DFT results

HSE06 run on LaGa4Al [#63], (1 1 0) facet, 4.3 Å thick layer (remark: doubtful: it includes the strain energy of another functional's geometry) finished: surface energy = 0.77 J/m2